{"formula": "P21/c HfO₂ with 12.5% of the cations replaced by Al and 6.25% by Mo", "case": "stress-free, one quasi-random Hf26Al4Mo2O64 cell", "xc": "r2SCAN+rVV10", "remark": "not checked against measurements", "Hill bulk modulus [GPa]": 208, "Hill shear modulus [GPa]": 85}
{"formula": "Pca2₁ ZrO₂ with 6.25% Y on cation sites and 3.12% Cl on anion sites", "case": "stress-free, one quasi-random Zr30Y2O62Cl2 cell", "xc": "DFT-r2SCAN", "remark": "not checked against measurements", "Hill bulk modulus [GPa]": 183, "Hill shear modulus [GPa]": 97}
{"formula": "o-HfO₂ (Pca2_1) anion-codoped with N (1.56% of the anion sites) and H (1.56% of the anion sites)", "case": "stress-free, Hf32O62NH cell", "xc": "DFT-PBEsol", "remark": "not checked against measurements", "Hill bulk modulus [GPa]": 222, "Hill shear modulus [GPa]": 112}
{"formula": "monoclinic (P21/c) Hf0.5Zr0.5O2 with Ga on 6.25% of the cation sites and P on 6.25% of the cation sites", "case": "stress-free, one quasi-random Hf14Zr14Ga2P2O64 cell", "xc": "r2SCAN+rVV10", "remark": "not checked against measurements", "Hill bulk modulus [GPa]": 194, "Hill shear modulus [GPa]": 71}
{"formula": "cation-codoped polar orthorhombic ZrO₂ containing Zn (6.25% of cation sites) and W (6.25% of cation sites)", "case": "stress-free, one quasi-random Zr28Zn2W2O64 cell", "xc": "DFT-r2SCAN", "remark": "not checked against measurements", "Hill bulk modulus [GPa]": 167, "Hill shear modulus [GPa]": 91}
{"formula": "polar orthorhombic (Pca21) Hf0.5Zr0.5O2 with Tm on 12.5% of the cation sites and compensating vacancies on 3.12% of the O sites", "case": "stress-free, one quasi-random Hf14Zr14Tm4O62 cell", "xc": "DFT (LDA)", "remark": "not checked against measurements", "Hill bulk modulus [GPa]": 225, "Hill shear modulus [GPa]": 91}